Computed values

compound & case & method & remark & result \\
\hline
non-crystalline Ga$_{2}$O$_{3}$ & Ga atom (bonded to 4 O; 3.25 Å from the defect) at an O vacancy holding two H (charge +2; as one H on metal and a hydroxyl; the missing O was bonded to 3 Ga; nearest metals Ga at 1.8 Å, Ga at 1.8 Å, Ga at 2.3 Å, Ga at 2.9 Å and Ga at 3.3 Å) & LAK on r2SCAN geometries & such values missed their lab check; a learned potential made the glass & ⁷¹Ga QCC (C_Q) -13.2 MHz \\
amorphous Ga-Zn oxide (Ga:Zn = 5:1) & Ga atom (bonded to 5 O; to 4 O without the defect; 2.47 Å from the defect) at interstitial H (charge -1; as a hydroxyl; nearest metals Zn at 2.5 Å, Ga at 2.5 Å, Ga at 2.5 Å, Ga at 2.6 Å and Ga at 2.8 Å) & LAK on r2SCAN geometries & such values missed their lab check; a learned potential made the glass; metals trap two of the electrons; includes a lasting rearrangement of the glass & ⁷¹Ga QCC (C_Q) 15.1 MHz \\
amorphous GaZnO_x (Ga/Zn = 1/1) & Ga atom (bonded to 4 O; 3.25 Å from the defect) at interstitial H (charge -1; as H on metal; nearest metals Zn at 1.6 Å, Zn at 1.7 Å, Ga at 2.8 Å, Ga at 3.3 Å and Zn at 3.4 Å) & HSE06 on r2SCAN geometries & such values missed their lab check; a learned potential made the glass; usually not the lowest form at this charge; includes a lasting rearrangement of the glass & ⁷¹Ga QCC (C_Q) 13.2 MHz \\
amorphous In-Ga-Zn oxide (In:Ga:Zn = 1:4:1) & Ga atom (bonded to 5 O; 2.98 Å from the defect) at interstitial H (charge -1; as H on metal; nearest metals Ga at 1.6 Å, Zn at 1.8 Å, Ga at 2.8 Å, Ga at 2.9 Å and Ga at 3.0 Å) & LAK on r2SCAN geometries & such values missed their lab check; a learned potential made the glass; usually not the lowest form at this charge & ⁷¹Ga QCC (C_Q) -8.7 MHz \\
amorphous Ga-Zn oxide (Ga:Zn = 2:1) & Ga atom (neighbours O at 1.83, 1.84 and 1.87 Å; H at 1.59 Å; nearest metal Ga at 2.90 Å; 1.59 Å from the defect) at an O vacancy holding one H (charge +1; as H on metal; the missing O was bonded to 2 Ga and 1 Zn; nearest metals Ga at 1.7 Å, Zn at 2.0 Å, Ga at 2.5 Å, Zn at 2.9 Å and Ga at 3.1 Å) & LAK on r2SCAN geometries & such values missed their lab check; a learned potential made the glass; includes a lasting rearrangement of the glass & ⁷¹Ga QCC (C_Q) 12.7 MHz; quadrupole asymmetry parameter η 0.16 \\
amorphous In-Ga oxide (In:Ga = 1:5) & Ga atom (bonded to 4 O at 1.84 to 1.87 Å), defect-free, quenched sample 4 & HSE06 on r2SCAN geometries & such values missed their lab check; a learned potential made the glass & ⁷¹Ga QCC (C_Q) -21.5 MHz \\
amorphous In-Ga-Zn oxide (In:Ga:Zn = 2:3:1) & Ga atom (bonded to 5 O; 3.95 Å from the defect) (the lower in coupling of 2 such) at an O vacancy holding one H (charge +1; as H on metal; the missing O was bonded to 1 In, 1 Ga and 1 Zn; nearest metals In at 1.7 Å, Zn at 2.1 Å, Ga at 2.4 Å, In at 3.2 Å and In at 3.4 Å) & HSE06 on r2SCAN geometries & such values missed their lab check; a learned potential made the glass; includes a lasting rearrangement of the glass & ⁷¹Ga QCC (C_Q) -21.3 MHz \\